DFT results

Q: What does HSE06+D3(BJ) give for As4Se4IBr3 (space group Cm)?
A: The hole mass (harmonic mean over directions) is 1.043 m_e, the shear modulus (Hill average) is 11.88 GPa, the Young's modulus (Hill average) is 30.71 GPa, the highest zone-centre vibration of the computed cell is 270.7 cm⁻¹, the energy of mixing from AsSeBr and AsSeI in the P21/m structure is 1.133 meV/atom and the Poisson's ratio (Hill average) is 0.293.

Q: What does WC give for monoclinic Ga$_2$In$_2$NAs$_3$ (space group Cm)?
A: The calculated band gap is 0.00 eV.

Q: What does HSE06 give for MnNa₂S₄Sn (space group No. 82) (under biaxial strain of +2% in the (001) plane)?
A: The strain normal to the (001) plane is -4.175 %.

Q: What does PBEsol give for TiW2RuN4 (space group P-3m1)?
A: The density of states within about 0.2 eV of the Fermi level is 0.614 states/eV per atom.

Task: estimate the PBEsol result for rhombohedral Ga$_3$In$_2$AsP$_4$ (space group R3m) (remark: without LO-TO splitting).
Answer: highest zone-center phonon 366 cm⁻¹

Q: What does r²SCAN+D3(BJ)-ATM give for monoclinic LuSr$_2$SbO$_6$ (space group C2/m)?
A: The calculated band gap is 4.35 eV.

Q: What does PET-MAD-S 1.6 (machine-learned potential) give for orthorhombic Li$_4$Cs$_2$AsSb (space group Pmm2)?
A: The shear modulus (Hill average) is 11.34 GPa, the Young's modulus (Hill average) is 27.67 GPa, the Poisson's ratio (Hill average) is 0.221, the longitudinal speed of sound in a polycrystal is 3.031 km/s, the transverse speed of sound in a polycrystal is 1.815 km/s and the elastic Debye temperature is 193.3 K.

Q: What does r²SCAN give for Na2InGaTe4 (space group I-4)?
A: The calculated smallest direct gap is 1.876 eV.

Task: estimate the PBEsol+D3 result for trigonal RbGeAs (space group P3m1).
Answer: formation energy -0.31 eV per atom

Q: What does PBEsol give for hexagonal AuHf$_4$C$_2$S (space group P$\bar{6}$m2)?
A: The phonon-limited resistivity at 300 K is 52.2 μΩ cm.

Task: estimate the r²SCAN result for orthorhombic ZnMg$_3$STe$_3$ (space group Pmm2).
Answer: formation energy -1.06 eV per atom

Q: What does r²SCAN+rVV10 give for hexagonal VMoTe$_4$ (space group P$\bar{6}$m2) (uniaxial strain ε = -3% along [1$\bar{1}$00])?
A: The mean transverse strain is 0.752 %.

Q: What does MACE-MPA-0 (machine-learned potential) give for monoclinic In$_2$CuAgAu$_2$ (space group C2)?
A: The volume is 19.2 Å³ per atom.

Q: What does r²SCAN give for MgZrZn (space group P4/nmm) (+3.6% biaxial strain in the (001) plane)?
A: The density of states within about 0.2 eV of the Fermi level is 0.649 states/eV per atom, the energy relative to the unstrained cell is 5.917 meV/atom and the mean in-plane stress, positive in tension is 0.041 GPa.

Task: estimate the PET-OMat-S (machine-learned potential) result for cubic CuLi$_2$As (space group F$\bar{4}$3m) (remark: without LO-TO splitting).
Answer: highest zone-center phonon 390 cm⁻¹

Task: estimate the HSE06 result for cubic HfMg$_6$O$_8$ (space group Fm$\bar{3}$m).
Answer: calculated band gap 6.19 eV